Computed values

At the DFT-r2SCAN level, TiPdSi (space group Pnma) shows a formation energy per atom of -0.87 eV/atom.
According to HSEsol, SrSn$_{3}$O$_{4}$ (space group P$\bar{6}$2c) has a formation energy per atom of -1.73 eV/atom.